SrLaGaO4 (space group I4mm, tetragonal) / HSE06 / calculated VBM–CBM gap: 4.8 eV
Ti4AlGe7 (space group I-4m2, tetragonal) / r2SCAN / density: 6.32 g cm⁻³ / energy relative to the most stable decomposition products: 9 meV atom⁻¹ / cohesive energy: 4.57 eV atom⁻¹ / N(E_F): 0.22 per eV per atom
GaSe containing 10^18.05 Cd atoms/cm³, grown at 900 °C and anion richness 1 (0 = anion-poor, 1 = anion-rich) / HSE06 defect energies in mass-action equilibrium / base-10 logarithm of the hole concentration per cm³: 16.42 / log10 of the compensating charge density in cm⁻³: 15.79
AcOF (space group F-43m, cubic) / DD-r2SCANH with spin-orbit coupling / bandgap difference (lowest direct − fundamental, DD-r2SCANH): 0.78 eV